Crystal	Symmetry	Functional	Formation energy from the elements [eV per atom]
Zr2CuO5	P-1	r²SCAN+U+rVV10	-3.0